triclinic HfZrTiTeS₅ (P1, no. 1) by rVV10 → mean atomic volume 23.8 Å³/atom
Mg2ZnCu3 (R-3m) by HSE06 → mean atomic volume 15.0 Å³/atom
monoclinic Sr₂N₂Cl (C2/c, no. 15), under biaxial strain of -3% in the (001) plane by PBEsol → mean atomic volume 18.5 Å³/atom
BeCd4Se5 (I-4), at 2 GPa by PBEsol → mean atomic volume 24.5 Å³/atom